YLuNb₂O₈ [C2]
functional: r²SCAN
mean electronic relative permittivity: 4.543
long-wavelength refractive index (mean over directions): 2.131

CsRbHfCl₆ [F4̄3m]
functional: SG4
bulk modulus: 9 GPa

ScCd₃AlO₆ [R3m], under an applied pressure of 16 GPa
functional: r2SCANh
volume: 12.1 Å³ per atom

Zr₂Ir₃In₂ [R3̄m]
functional: vdW-DF-C09
density of states within about 0.2 eV of the Fermi level: 0.331 states/eV per atom

YHfRuIr [I4/mmm]
functional: HSE
volume: 18.3 Å³ per atom

Be₅Ti [P6/mmm]
functional: SevenNet-l3i5 (machine-learned potential)
formation energy: -0.24 eV per atom

Hg₂Be₄S₃Se₃ [P3m1]
functional: GGA-PBEsol
elastic constant C13: 45.47 GPa
elastic constant C33: 169.6 GPa
elastic constant C44: 32.63 GPa
Poisson's ratio (Hill average): 0.289
longitudinal speed of sound in a polycrystal: 4.578 km/s
transverse speed of sound in a polycrystal: 2.494 km/s

BaMgAsBr [P4/nmm], under biaxial strain of -1% in the (110) plane
functional: r²SCAN
static dielectric constant: 15.6

ZnH₄O₂BrCl [Cm]
functional: GGA-PBEsol
volume: 13.0 Å³ per atom

Nb2Si [I4/mcm], on the lattice of Mo2Si
functional: PBEsol+DMFT
calculated band gap: 0.00 eV

ZnAc₂O₄ [I4/mmm]
functional: SCAN
calculated smallest direct gap: 3.417 eV

Ni₄AlAs₃ [P6̄m2]
functional: SCAN+rVV10
density of states within about 0.2 eV of the Fermi level: 0.537 states/eV per atom

ScNbO4 [Pnc2]
functional: GGA-PBEsol
mean electron effective mass: 2.26 electron masses

IrRh₅Ni₃ [P31m]
functional: r²SCAN
density: 12.61 g/cm³
mean distance to the nearest neighbour: 2.565 Å
lattice constant a: 4.597 Å
lattice constant c: 6.352 Å
mean distance from the Rh site to its 12 nearest neighbours: 2.646 Å

BeCd₂Te₃ [P3m1], under biaxial strain of +2.4% in the (0001) plane
functional: GW (G₀W₀@r2SCAN)
calculated smallest direct gap: 2.111 eV

NaLiO₂ [P6₃/mmc]
functional: r²SCAN
remark: doubtful: two programs disagree under PBEsol
birefringence (extraordinary less ordinary index): 0.148